Computed values

With DFT-PBE, we obtain for the (010) surface of GaAl2Sb3 in Imm2 (19.8 Å film) a surface energy per unit area of 0.57 J/m².

Calculations on a neutral sulfur vacancy defect (VS) (site 1 of 4) in WMo3S4Te4 in Pm (24-atom cell) with rev-vdW-DF2 yield an average outward displacement of the defect's nearest neighbors of -0.056 Å and a displacement d_max of the most displaced host atom of 0.130 Å.

Calculations on a neutral titanium-on-silicon antisite (TiSi) (site 1 of 4) in HfTiSi4 in Amm2 (30-atom cell) with DFT-PBEsol yield an electronic density of states near the Fermi level (within about 0.4 eV) of 0.292 states/eV per atom.

With PET-OMat-S (machine-learned potential), we obtain for the (11-20) surface of ScAlN2 in P3m1 (8.3 Å film) a surface energy per unit area of 1.38 J/m².

With DFT-PBE, we obtain for a two-dimensional structure of W2MoReS8 (remark: doubtful) an electronic density of states near the Fermi level (within about 0.4 eV) of 0.364 states/eV per atom.

With DFT-r2SCAN, we obtain for germanium substituting for gallium (GeGa) (next to 4 Bi) in InGa2SbBi2 in P3m1 (1 in 8) a unit cell dimension a of 4.562 Å, a c of 11.14 Å, a doped-site bond distance d_avg, averaged over the 4 nearest neighbours of 2.811 Å and a relative change in mean atomic volume of 0.970 %.

Calculations on chlorine substituting for oxygen (ClO) in titanium(IV) oxide (TiO2) in Fd-3m (1 in 16) with PBE+U yield a calculated largest energy gap near the Fermi level of 3.113 eV and a calculated electronic gap between occupied and empty levels of 0.258 eV. Experimentally, undoped TiO2 (anatase, I41/amd) has a band gap of 3.2 eV (bulk).

With DFT-PBEsol, we obtain for the (010) surface of Hf3CN2 in Immm (6.9 Å film) an electronic density of states near the Fermi level (within about 0.2 eV) of 0.246 states/eV per atom.

With WC, we obtain for BiCu in P6_3/mmc an atomic volume of 21.3 Å3/atom.

Calculations on a neutral S-on-Se antisite in MoSSe in P-6m2 (24-atom cell, from the pure elements) with PBE+D3(BJ) yield a formation energy E_f of -0.56 eV.

With TASK, we obtain for lead substituting for gallium (PbGa) (next to 1 In and 3 Se) in InGa3Se2S2 in P3m1 (1 in 12) (remark: doubtful: the moment doesn't fit the electron count, so bands are partly filled on this k-mesh) a M_tot per cell of 0.778 Bohr magnetons and a largest atomic spin magnetic moment of 0.113 Bohr magnetons.

With WC, we obtain for the (001) face of elemental iron (Fe) in Fm-3m (9.1 Å film) (remark: doubtful) a net magnetic moment μ of 1.56 μB/atom.

Calculations on a neutral Sb-on-In antisite (site 3 of 4) in In4P3Sb in P3m1 (32-atom cell) with DFT-PBE yield an average outward displacement of the defect's nearest neighbors of 0.082 Å and a displacement d_max of the most displaced host atom of 0.123 Å.

With DFT (LDA), we obtain for MgAl in Fd-3m (remark: doubtful) an electronic density of states near the Fermi level (within about 0.2 eV) of 0.489 states/eV per atom.

With DFT (LDA), we obtain for a (100) slab of gallium(III) antimonide (GaSb) (about 11 Å thick, with As for the outermost Sb) an electronic density of states near the Fermi level (within about 0.2 eV) of 0.437 states/eV per atom.

Calculations on the (010) face of NaLiTi2O4 in C2/m (5.8 Å film) with DFT-PBEsol yield a mean NN distance of 1.968 Å, a vertical distance between the film's topmost and bottommost nuclei of 5.024 Å and a minimum nearest-neighbour distance of 1.883 Å.

Calculations on a two-dimensional structure of Sn3Te2Se4 with DFT-PBE yield an electron affinity χ of 5.03 eV.

Calculations on boron substituting for silicon (BSi) in hafnium(IV) silicate (HfSiO4) in F-43m (1 in 4) with TPSS yield a M_tot per cell of 1 Bohr magnetons and a largest atomic spin magnetic moment of 0.175 Bohr magnetons.

Calculations on the (11-20) face of GaAlN2 in R3m (6.3 Å film) with DFT-PBE yield an electron affinity χ of 3.80 eV.

With DFT-r2SCAN, we obtain for the (100) face of Sr2ZrSnO6 in P4/mbm (5.8 Å film) a valence band maximum below the vacuum level of 5.71 eV.

Calculations on the (001) face of HfTiN2 in Pmmn (6.2 Å film) with DFT-PBE yield a surface energy per unit area of 2.71 J/m².

With WC, we obtain for the (010) face of zirconium titanate (ZrTiO4) in Pc (5.0 Å film) an electron affinity χ of 4.35 eV.

Calculations on Mo9B5P in Amm2 (middle pair) with DFT-r2SCAN yield an electronic density of states near the Fermi level (within about 0.4 eV) of 0.559 states/eV per atom and an energy change ΔE on forming the pair from isolated defects of -0.200 eV.

With DFT-PBE, we obtain for the (11-20) surface of Sn2SeTe in R-3m (8.7 Å film) an electron affinity χ of 3.92 eV.